First-principles data

[r2SCAN] ZrRuZn4 in F-43m: mean Bader basin volume (Zr) = 13.8 Å³, mean Bader basin volume (Ru) = 20.2 Å³, mean Bader basin volume (Zn) = 13.1 Å³
[r2SCAN] tetragonal Sc4Sb2N in No. 139: mean Bader basin volume (Sc) = 11.9 Å³, mean Bader basin volume (Sb) = 39.5 Å³, mean Bader basin volume (N) = 14.1 Å³
[r2SCAN] monoclinic Sc2Nb4Si3C3 in No. 15: mean Bader basin volume (Sc) = 10.1 Å³, mean Bader basin volume (Nb) = 13.2 Å³, mean Bader basin volume (Si) = 21.0 Å³, mean Bader basin volume (C) = 12.5 Å³
[r2SCAN] Hf4C2SbAs in P-6m2: mean Bader basin volume (Hf) = 13.0 Å³, mean Bader basin volume (C) = 14.9 Å³, mean Bader basin volume (Sb) = 27.8 Å³, mean Bader basin volume (As) = 22.9 Å³
[r2SCAN] La5Y3O12 in I212121: mean Bader basin volume (La) = 19.8 Å³, mean Bader basin volume (Y) = 13.4 Å³, mean Bader basin volume (O) = 16.8 Å³
[r2SCAN+rVV10] orthorhombic La2PdTe3 in No. 62: mean Bader basin volume (La) = 22.9 Å³, mean Bader basin volume (Pd) = 22.9 Å³, mean Bader basin volume (Te) = 35.7 Å³
[r2SCAN] orthorhombic Ir5CuZn6 in No. 65: mean Bader basin volume (Ir) = 17.9 Å³, mean Bader basin volume (Cu) = 11.8 Å³, mean Bader basin volume (Zn) = 9.9 Å³
[r2SCAN] Ba2In2Sn3 in C2/m: mean Bader basin volume (Ba) = 29.7 Å³, mean Bader basin volume (In) = 31.4 Å³, mean Bader basin volume (Sn) = 35.2 Å³